{"compound": "Li3TbBi2", "space_group": "P-3m1, no. 164", "method": "EV93", "electronic density of states near the Fermi level (within about 0.2 eV) [states/eV per atom]": 0.786, "spin polarization near E_F [%]": -89.50, "maximum site-projected spin moment [μ_B]": 5.646}
{"compound": "Mg2Ir3Zn3", "space_group": "Amm2, no. 38", "system": "(010) surface plane, slab thickness = 5.9 Å", "method": "DFT (PBEsol)", "electronic density of states near the Fermi level (within about 0.2 eV) [states/eV per atom]": 0.806}
{"compound": "marcasite-type NiSe2", "system": "(001) surface plane, slab thickness = 5.4 Å", "method": "DFT (PBEsol)", "electronic density of states near the Fermi level (within about 0.2 eV) [states/eV per atom]": 0.532}
{"compound": "MnFe3Co", "space_group": "Imm2, no. 44", "system": "(010) surface plane, slab thickness = 3.5 Å", "method": "hybrid DFT (HSE06)", "electronic density of states near the Fermi level (within about 0.2 eV) [states/eV per atom]": 0.198, "spin polarization near E_F [%]": 38.05}
{"compound": "RhNiCu2", "space_group": "C2/m, no. 12", "method": "BLYP", "electronic density of states near the Fermi level (within about 0.2 eV) [states/eV per atom]": 1.211, "average band velocity magnitude at E_F [10⁵ m/s]": 2.730}
{"compound": "BaSr2Ca4", "space_group": "P3m1, no. 156", "system": "(11-20) surface plane, slab thickness = 8.0 Å", "method": "DFT (PBEsol)", "remark": "doubtful", "electronic density of states near the Fermi level (within about 0.2 eV) [states/eV per atom]": 1.454}
{"compound": "Hf2Pt3Pd", "space_group": "P4mm, no. 99", "system": "(110) surface plane, slab thickness = 9.7 Å", "method": "hybrid DFT (HSE06)", "remark": "doubtful", "electronic density of states near the Fermi level (within about 0.2 eV) [states/eV per atom]": 0.222}
{"compound": "AgCu8", "space_group": "R-3", "system": "(0001) surface, 12.5 Å film", "method": "BLYP", "remark": "doubtful", "electronic density of states near the Fermi level (within about 0.2 eV) [states/eV per atom]": 0.331}